Calculated properties

Pt₃Au in I4/mmm | DFT-r2SCAN | energy of formation: 0.06 eV/atom
Ca₂FeCrO₅ in Ima2 | r2SCAN+U | energy of formation: -2.63 eV/atom
KScBr₄ in Cmc2₁ | DFT-r2SCAN | energy of formation: -1.94 eV/atom
Cs₃Co₂Fe₂O₈ in P1 | r2SCAN+U | energy of formation: -1.51 eV/atom
Ag₂LaLuS₄ in Pc | DFT-r2SCAN | energy of formation: -1.55 eV/atom
VW₃O₆ in Pc | r2SCAN+U | energy of formation: -1.78 eV/atom
In₂Ga₃P₃S₃ in Pmm2 | DFT-r2SCAN | energy of formation: -0.60 eV/atom
LiCuHgCl4 in I-4 | DFT-r2SCAN | energy of formation: -1.06 eV/atom